{"formula": "Cs4RbCuSb2(11-20)", "sg": "R-3m, rhombohedral", "case": "d_slab = 12.7 Å", "xc": "HSE06", "calculated band gap [eV]": 0.7}
{"formula": "TaMn2Ge(110)", "sg": "Fm-3m, cubic", "case": "d_slab = 10.4 Å", "xc": "r2SCAN", "net magnetic moment [μB/atom]": 1.4}
{"formula": "Mn2Rh3Ge", "sg": "P-3m1", "case": "(11-20) surface, 8.5 Å film", "xc": "WC", "work function [eV]": 4.6}
{"formula": "NbWMo6", "sg": "P4/mmm, tetragonal", "case": "neutral niobium on the tungsten site, supercell size: 32 atoms", "xc": "LAK", "density of states within about 0.4 eV of the Fermi level [states/eV per atom]": 0.446}
{"formula": "Zr2Nb", "sg": "P4/nmm", "xc": "ADP (force field)", "volume [Å³/atom]": 21}
{"formula": "ZnGaAlSe3Te", "sg": "P1, triclinic", "case": "neutral selenium vacancy defect (site 1 of 3), supercell size: 35 atoms", "xc": "r2SCAN", "calculated widest gap near the Fermi level [eV]": 2.062, "calculated gap between filled and empty levels [eV]": 2.062}
{"formula": "Ag2GeSbS4", "sg": "Pmn21", "case": "As substituting for S (site 2 of 3), 1 in 16", "xc": "r²SCAN+SOC", "remark": "doubtful: the cells may differ in a second way, such as a distortion that only some of them made, so their differences needn't come from the stated change", "density of states within about 0.4 eV of the Fermi level [states/eV per atom]": 0.140}
{"formula": "Hf3RhCo2Al3", "sg": "P-62m, hexagonal", "xc": "HSE12s", "calculated band gap [eV]": 0.0}
{"formula": "YHf4Ru5", "sg": "P4/mmm, tetragonal", "xc": "HISS", "calculated band gap [eV]": 0.0}
{"formula": "Ba2MgS2I2", "sg": "I4/mmm", "xc": "r2SCAN", "calculated smallest direct gap [eV]": 3.164}
{"formula": "HfGe3O8", "sg": "P2/m, monoclinic", "case": "silver substituting for germanium (site 2 of 2), sublattice concentration 1/12", "xc": "WC", "remark": "doubtful", "calculated widest gap near the Fermi level [eV]": 0.642}
{"formula": "CrSbS3(001)", "sg": "Pnma, orthorhombic", "case": "d_slab = 12.5 Å", "xc": "HSE06", "largest spin moment on one atom [μB]": 3.010}